CrF5 (C2/c) | r2SCAN+U+rVV10 | effective density of states for holes at T = 300 K 4.5e+20 cm^-3 | VB1–VB2 splitting in the spin channel of the VBM 0.00 eV | energy separation between the spin-up and spin-down valence-band maxima 1.20 eV
LaCuSnSe2S (Cmcm) | r2SCAN shifted to the HSE06 gap | na(589 nm) 3.92 | refractive index n along [010] at λ = 589 nm 3.67 | n (E ∥ c, λ = 589 nm) 3.53
Mg2CaCs3Cl9 (P-3m1, No. 164) | r2SCAN+rVV10 shifted to the HSE06 gap | photon energy at which the direct absorption coefficient reaches 1 μm⁻¹ 6.66 eV | theoretical excess of the optical onset over the energy gap 0.28 eV | photon energy at which the direct absorption coefficient reaches 10 μm⁻¹ 7.24 eV | α_dir(589 nm) 0.00 per μm | ideal solar cell efficiency for a 0.5 μm thick absorber with direct absorption only 0.0 %
InPrBa2Se5 (Cmc21, No. 36) | r2SCAN+rVV10 | me* 0.26 m0
Ga4Mg (Imma, No. 74) | r²SCAN | Fermi-level density of states 0.37 per eV per atom
Al4Ag3 (R-3m, No. 166) | r²SCAN | optical reflectivity R at 450 nm 78 % | optical reflectivity R at 550 nm 78 % | optical reflectivity R at 633 nm 78 % | optical reflectivity R at 650 nm 78 %
In2CuCa (Cmcm, No. 63) | r²SCAN | elastic stiffness constant C44 39.1 GPa | elastic stiffness constant C55 54.4 GPa | elastic stiffness constant C66 27.6 GPa
AlIr4Sc2Si3 (P-4m2, No. 115) | r²SCAN | formation energy -1.02 eV atom⁻¹